GGA-PBEsol gives the (010) surface of V2ZnN (space group Cmcm) a surface energy per unit area of 1.87 J/m2.

r²SCAN predicts that a (001)-oriented tetragonal Y2Pb3O2 surface (space group I4/mmm) has a surface energy per unit area of 0.62 J/m2.

r2SCAN+rVV10 predicts that a (110)-oriented tetragonal Mg2AsCl surface (space group I-42d) has a surface energy per unit area of 0.59 J/m2.

r²SCAN predicts that a (102)-oriented monoclinic Nd6O7Se2 surface (space group P2/m) has a surface energy per unit area of 0.81 J/m2.

r2SCAN+rVV10 gives a (010)-oriented monoclinic PbCdBr4 surface (space group P2/c) a surface energy per unit area of 0.28 J/m2.

r2SCAN+rVV10 gives a (100)-oriented tetragonal AlSbO4 surface (space group P-421m) a surface energy per unit area of 1.74 J/m2.

r²SCAN gives the (100) surface of Nb6O (space group Pmma) a surface energy per unit area of 1.98 J/m2.

r2SCAN+rVV10 predicts that a (001)-oriented tetragonal LiIn2GaSb2Te2 surface (space group P-4m2) (remark: may be polar) has a surface energy per unit area of 0.65 J/m2.

r²SCAN predicts that a (0001)-oriented rhombohedral Zr9Sn3C8 surface (space group R-3m) has a surface energy per unit area of 0.93 J/m2.

GGA-PBEsol predicts that a (001)-oriented tetragonal MgSc2Zr2N5 surface (space group I4/mmm) has a surface energy per unit area of 1.37 J/m2.

r²SCAN predicts that a (10-11)-oriented trigonal Y2TeO6 surface (space group P321) (remark: may be polar) has a surface energy per unit area of 1.35 J/m2.

r²SCAN gives a (11-1)-oriented monoclinic CsInS2 surface (space group C2/c) a surface energy per unit area of 0.36 J/m2.

r²SCAN gives a (10-11)-oriented hexagonal Ti3Si surface (space group P63/mmc) a surface energy per unit area of 2.18 J/m2.

r²SCAN gives a (011)-oriented monoclinic CuP15 surface (space group P21/c) a surface energy per unit area of 0.10 J/m2.

GGA-PBEsol predicts that the (010) surface of Ca5LuGe3 (space group Imm2) has a surface energy per unit area of 0.75 J/m2.

r²SCAN gives a (001)-oriented tetragonal Mg3Ni3Al2 surface (space group P4/mmm) (spin-unpolarized) a surface energy per unit area of 0.70 J/m2.

r²SCAN gives a (001)-oriented monoclinic Zr4Pt13Au3 surface (space group C2/m) a surface energy per unit area of 0.95 J/m2.

r²SCAN gives a (210)-oriented cubic NdNi4In surface (space group F-43m) (spin-unpolarized) a surface energy per unit area of 1.62 J/m2.

r2SCAN+rVV10 gives a (100)-oriented tetragonal TlInCl2 surface (space group P4mm) a surface energy per unit area of 0.28 J/m2.

r²SCAN predicts that a (001)-oriented orthorhombic CaTaO3 surface (space group Pnma) has a surface energy per unit area of 1.19 J/m2.

r²SCAN predicts that a (01-12)-oriented trigonal ZnHfN2 surface (space group P3m1) has a surface energy per unit area of 1.52 J/m2.

r²SCAN predicts that a (0001)-oriented trigonal Gd2V2O2Se3 surface (space group P3m1) has a surface energy per unit area of 1.34 J/m2.

r²SCAN predicts that the (001) surface of ThRh2Ge2 (space group I4/mmm) has a surface energy per unit area of 1.43 J/m2.

r2SCAN+rVV10 gives a (102)-oriented orthorhombic Zr2S surface (space group Pnma) a surface energy per unit area of 1.70 J/m2.

r²SCAN gives a (110)-oriented pyrochlore Ca2Sb2O7 surface a surface energy per unit area of 2.02 J/m2.

r2SCAN+rVV10 predicts that a (13-3)-oriented monoclinic YSc2Ge6SbTe12 surface (space group C2/m) has a surface energy per unit area of 0.43 J/m2.

r2SCAN+rVV10 gives a (111)-oriented triclinic Sr4Mg2WTeO12 surface (space group P-1) a surface energy per unit area of 1.55 J/m2.

r2SCAN+rVV10 predicts that a (103)-oriented tetragonal BaMn2Sb2 surface (space group I4/mmm) has a surface energy per unit area of 0.63 J/m2.

r²SCAN gives a (121)-oriented monoclinic Sc4SiTe3 surface (space group P2/c) a surface energy per unit area of 0.54 J/m2.

r²SCAN predicts that a (01-1)-oriented triclinic CsRbPbS3 surface (space group P-1) has a surface energy per unit area of 0.14 J/m2.

r²SCAN gives a (11-23)-oriented hexagonal LiB2 surface (space group P6/mmm) (different surface termination) a surface energy per unit area of 1.73 J/m2.

GGA-PBEsol predicts that the (100) surface of LiTaGa2 (space group P4/mmm) has a surface energy per unit area of 1.47 J/m2.